Calculated properties

GGA-PBEsol run on BaCdAgGe2 (I-4m2) (remark: without LO-TO splitting) finished: highest-frequency Γ mode without LO–TO splitting = 209 cm⁻¹